Computed values

NiSi (space group Pnma), Sb on Si's site / DFT-r2SCAN (remark: not checked against measurements) / formation energy relative to that of Sb's most stable site (extreme Ni-rich limit, where a native defect costs no energy): 0.00 eV / formation energy relative to that of Sb's most stable site (extreme Si-rich limit, where a native defect costs no energy): 0.00 eV / formation energy relative to that of Sb's most stable site (chemical potentials midway between their two extremes): 0.00 eV